Calculated properties

Crystal, Space group, System, Functional, Remark, Surface energy γ [J m-2]
ilmenite cadmium metastannate(11-20) surface, -, 8.2 Å thick film, r2SCAN meta-GGA, doubtful: it includes the strain energy of another functional's geometry, 1.30
MgHf2O5(010) surface, Cmcm, 10.3 Å thick film, PW91, doubtful: it includes the strain energy of another functional's geometry, 1.65
Cd5Se2Te3(100) surface, I-4m2, 9.0 Å thick film, PBEsol+D3, doubtful: it includes the strain energy of another functional's geometry, 0.44
TiNbO4(100) surface, I-4m2, 7.9 Å thick film, DFT (PBE), -, 0.56